Relaxed structures from a DFT study of these cases:
- (cyclopentadienyl)tris(dimethylamido)hafnium adsorbed on chlorinated monoclinic HfO2(-111), with 2.3 terminal Cl and 6.9 bridging Cl per nm²
- the reaction Cl* + HfCp(NMe2)3 → NMe2* + Hf(C5H5)Cl(NMe2)2 (HfCp(NMe2)3 = (cyclopentadienyl)tris(dimethylamido)hafnium) on chlorinated monoclinic HfO2(-111), with 2.3 terminal Cl and 6.9 bridging Cl per nm²

They can include metastable forms and reference structures, such as a clean host or a free molecule. Learned potentials proposed many of the starting structures, and made any amorphous part.

A slab (C2Cl23H6Hf36NO60), relaxed in r2SCAN+rVV10 with the first 42 atoms held:
128
Lattice="11.8704 0 0 -4.9449 11.0328 0 0 0 32.5" pbc="T T F"
Cl 4.511 2.11 6
Cl -1.092 5.788 6.001
Cl 5.171 9.465 6
Cl -0.351 2.509 6.469
Cl 5.913 6.187 6.468
Cl 0.31 9.863 6.469
Cl 7.944 3.608 6.684
Cl 2.34 7.286 6.684
Cl -3.265 10.963 6.684
Cl 7.888 0.628 6.99
Cl 2.283 4.305 6.99
Cl -3.322 7.982 6.99
O 10.39 0.469 8.192
Hf 9.594 2.335 8.177
O 4.785 4.146 8.191
Hf 3.989 6.012 8.177
O -0.821 7.824 8.192
Hf -1.616 9.69 8.177
Hf 3.752 2.41 8.281
Hf -1.853 6.087 8.281
Hf 4.413 9.765 8.281
O 4.139 0.48 8.472
O -1.466 4.158 8.473
O 4.799 7.835 8.473
Hf 6.124 0.074 8.667
Hf 0.519 3.752 8.666
Hf 6.784 7.429 8.666
O 1.78 2.051 8.759
O 8.045 5.729 8.76
O 2.44 9.406 8.759
Hf 0.452 0.42 8.874
Hf 6.717 4.098 8.874
Hf 1.112 7.775 8.874
O 5.896 2.092 9.122
O 0.29 5.77 9.121
O 6.556 9.447 9.121
O -0.585 2.196 9.509
O 5.681 5.873 9.509
O 0.076 9.551 9.509
O 8.383 2.891 9.671
O 2.777 6.569 9.671
O -2.828 10.246 9.671
O 3.755 2.92 10.387
O -1.846 6.604 10.392
O 4.422 10.277 10.385
O 6.623 0.193 10.746
O 7.282 7.545 10.748
O 1.02 3.86 10.756
O 0.232 0.288 10.987
O 6.498 3.973 10.981
O 0.887 7.645 10.984
Hf 5.435 2.038 11.276
Hf -0.179 5.714 11.305
Hf 6.105 9.383 11.282
O -1.415 4.08 11.444
O 4.192 0.411 11.456
O 4.85 7.768 11.452
Hf -0.269 2.312 11.624
Hf 5.993 6 11.62
Hf 0.389 9.668 11.614
Hf 8.529 3.481 11.66
Hf 2.922 7.156 11.659
Hf -2.682 10.828 11.671
O 9.672 1.695 11.827
O 4.064 5.374 11.825
O -1.531 9.045 11.853
Hf 8.431 0.064 11.973
Hf 2.82 3.743 11.984
Hf -2.755 7.405 12.004
O 1.759 1.806 12.317
O 8.015 5.505 12.299
O 2.409 9.179 12.286
O 7.239 1.919 12.508
O 1.633 5.597 12.517
O -3.971 9.255 12.522
O 4.511 2.872 12.87
O -1.118 6.491 12.9
O 5.148 10.194 12.878
O -0.118 2.91 13.643
O 6.142 6.594 13.65
O 0.513 10.233 13.644
O 3.23 7.27 13.748
O 8.848 3.612 13.752
O -2.35 10.904 13.753
O 7.96 0.005 14.137
O 2.364 3.682 14.14
O -3.219 7.37 14.181
Hf 1.547 1.668 14.433
Hf 7.811 5.373 14.405
Hf 2.205 9.026 14.399
O 0.194 0.059 14.474
O 6.476 3.756 14.497
Hf 7.723 2.028 14.558
Hf 2.105 5.716 14.562
O 0.856 7.431 14.583
Hf -3.483 9.384 14.573
O 9.707 1.623 14.768
O 4.096 5.315 14.81
O 3.498 1.637 15.022
Hf 4.5 3.389 14.968
Hf 5.154 10.73 14.975
Hf -1.365 3.446 15.114
Hf 4.904 7.125 15.143
O -1.525 8.999 15.05
O 4.128 8.986 15.109
Hf -0.678 10.811 15.13
O -2.183 5.312 15.222
Hf -1.139 7.05 15.195
Cl 5.956 1.506 16.256
Cl 0.413 5.08 16.255
Cl 6.66 8.823 16.279
Cl 0.206 2.153 16.61
Cl 6.578 5.834 16.617
Cl 1.107 9.609 16.596
Cl 8.552 3.153 16.798
Cl 3.008 6.931 16.839
Cl -2.735 10.852 16.754
N -1.567 7.192 17.223
Cl 3.712 3.629 17.26
Cl 4.458 11.005 17.283
H -2.185 5.181 17.499
H -1.105 9.213 17.665
C -1.933 6.062 18.07
C -1.355 8.289 18.158
H -2.807 6.312 18.685
H -1.116 5.809 18.762
H -2.259 8.463 18.757
H -0.541 8.05 18.856

A molecule (C9ClH17HfN2), relaxed in r2SCAN+rVV10:
30
C9ClH17HfN2
Cl -0.033 -0.346 -3.03
Hf -0.051 -0.328 -0.636
C -1.379 -2.409 -0.374
C -0.089 -2.862 -0.748
C 0.803 -2.541 0.293
C 0.069 -1.886 1.316
C -1.284 -1.82 0.91
H -2.275 -2.496 -0.971
H 0.167 -3.328 -1.686
H 1.865 -2.733 0.297
H 0.467 -1.505 2.244
H -2.094 -1.377 1.468
C 1.951 1.669 -0.758
N 1.698 0.44 -0.011
C 2.798 0.134 0.87
H 1.107 1.915 -1.413
H 2.098 2.521 -0.082
H 2.839 1.576 -1.395
H 2.972 0.951 1.584
H 2.601 -0.773 1.439
H 3.733 -0.009 0.31
C -1.196 2.294 0.706
N -1.342 1.162 -0.179
C -2.705 1.013 -0.647
H -1.85 2.207 1.587
H -0.168 2.374 1.059
H -1.461 3.234 0.2
H -2.799 0.154 -1.319
H -3.029 1.896 -1.216
H -3.414 0.872 0.184

A slab (C11Cl24H23Hf37N3O60), relaxed in r2SCAN+rVV10 with the first 42 atoms held:
158
Lattice="11.8704 0 0 -4.9449 11.0328 0 0 0 32.5" pbc="T T F"
Cl 4.511 2.11 6
Cl -1.092 5.788 6.001
Cl 5.171 9.465 6
Cl -0.351 2.509 6.469
Cl 5.913 6.187 6.468
Cl 0.31 9.863 6.469
Cl 7.944 3.608 6.684
Cl 2.34 7.286 6.684
Cl -3.265 10.963 6.684
Cl 7.888 0.628 6.99
Cl 2.283 4.305 6.99
Cl -3.322 7.982 6.99
O 10.39 0.469 8.192
Hf 9.594 2.335 8.177
O 4.785 4.146 8.191
Hf 3.989 6.012 8.177
O -0.821 7.824 8.192
Hf -1.616 9.69 8.177
Hf 3.752 2.41 8.281
Hf -1.853 6.087 8.281
Hf 4.413 9.765 8.281
O 4.139 0.48 8.472
O -1.466 4.158 8.473
O 4.799 7.835 8.473
Hf 6.124 0.074 8.667
Hf 0.519 3.752 8.666
Hf 6.784 7.429 8.666
O 1.78 2.051 8.759
O 8.045 5.729 8.76
O 2.44 9.406 8.759
Hf 0.452 0.42 8.874
Hf 6.717 4.098 8.874
Hf 1.112 7.775 8.874
O 5.896 2.092 9.122
O 0.29 5.77 9.121
O 6.556 9.447 9.121
O -0.585 2.196 9.509
O 5.681 5.873 9.509
O 0.076 9.551 9.509
O 8.383 2.891 9.671
O 2.777 6.569 9.671
O -2.828 10.246 9.671
O 3.76 2.922 10.388
O -1.846 6.599 10.387
O 4.42 10.276 10.389
O 6.624 0.19 10.747
O 1.019 3.868 10.747
O 7.284 7.546 10.748
O 0.229 0.289 10.986
O 6.495 3.966 10.986
O 0.89 7.645 10.985
Hf 5.439 2.032 11.284
Hf -0.167 5.71 11.281
Hf 6.099 9.388 11.285
O 4.191 0.409 11.45
O -1.414 4.087 11.452
O 4.853 7.764 11.45
Hf -0.273 2.316 11.623
Hf 5.993 5.993 11.623
Hf 0.387 9.671 11.622
Hf 8.527 3.477 11.668
Hf 2.924 7.155 11.666
Hf -2.683 10.832 11.667
O 9.672 1.691 11.829
O 4.068 5.369 11.83
O -1.538 9.047 11.828
Hf 8.43 0.062 11.982
Hf 2.825 3.739 11.981
Hf -2.782 7.417 11.98
O 1.754 1.821 12.295
O 8.02 5.496 12.296
O 2.416 9.175 12.294
O 7.238 1.907 12.517
O 1.634 5.587 12.514
O -3.972 9.265 12.517
O 4.496 2.841 12.885
O -1.108 6.522 12.879
O 5.157 10.197 12.886
O -0.125 2.903 13.644
O 6.142 6.581 13.644
O 0.539 10.265 13.64
O 8.842 3.582 13.751
O 3.245 7.265 13.75
O -2.367 10.943 13.752
O 7.977 0.001 14.147
O 2.371 3.68 14.145
O -3.235 7.356 14.141
Hf 1.546 1.679 14.411
Hf 7.812 5.353 14.413
Hf 2.209 9.035 14.41
O 0.21 0.058 14.515
O 6.47 3.736 14.509
O 0.872 7.419 14.501
Hf 7.73 2.022 14.573
Hf 2.128 5.703 14.566
Hf -3.477 9.376 14.572
O 9.716 1.622 14.815
O 4.111 5.301 14.816
O -1.492 8.979 14.805
Hf 4.497 3.369 14.995
Hf -1.104 7.046 14.981
Hf 5.161 10.724 14.996
O 3.459 1.629 15.12
Hf -1.354 3.442 15.141
O -2.14 5.303 15.105
Hf 4.913 7.122 15.14
O 4.122 8.984 15.123
Hf -0.693 10.8 15.133
Cl 0.379 5.154 16.249
Cl 5.983 1.464 16.267
Cl 6.647 8.822 16.265
Cl 0.326 2.175 16.608
Cl 6.581 5.847 16.61
Cl 0.972 9.521 16.604
Cl 8.579 3.261 16.807
Cl 2.985 6.933 16.819
Cl -2.612 10.606 16.821
Cl 3.79 3.664 17.294
Cl -1.839 7.323 17.266
Cl 4.455 11.021 17.295
H -0.941 4.152 18.567
H 1.375 4.848 18.837
H 7.635 8.008 18.91
H -0.93 9.539 19.073
H 1.311 8.088 19.245
C -1.101 4.376 19.635
H -3.098 9.174 19.591
H 9.716 4.642 19.747
C 8.1 8.356 19.847
C 1.154 5.079 19.889
H 7.438 5.767 19.901
C -0.439 9.243 19.988
N -0.231 5.441 20.088
C 0.744 8.478 20.077
H -0.925 3.437 20.184
H 1.824 5.881 20.201
H 1.422 4.178 20.464
N -3.077 7.281 20.516
H 7.288 8.761 20.472
C 7.847 6.219 20.819
Hf -1.107 7.018 21.057
C -0.883 9.521 21.304
H 8.316 5.429 21.409
H 6.992 6.604 21.396
C 1.031 8.275 21.447
H -1.772 10.074 21.571
H 1.863 7.717 21.851
C 0.025 8.923 22.207
H -0.076 4.501 22.64
N -1.406 6.103 22.857
H -0.04 8.945 23.285
C -0.692 4.973 23.407
H -2.8 7.57 23.423
H -1.387 4.216 23.802
C -2.248 6.73 23.854
H -0.034 5.266 24.241
H 8.882 6.021 24.255
H -1.668 7.109 24.71
